DFT results

| crystal | symmetry | case | method | elastic strain energy [meV per atom] | avg. in-plane stress (+ = tension) [GPa] |
|---|---|---|---|---|---|
| Hf2Ti2VN5 | #12 | +2% biaxial strain in (001), no Poisson relaxation | MACE-MPA-0 (machine-learned potential) | 14.83 | 10.86 |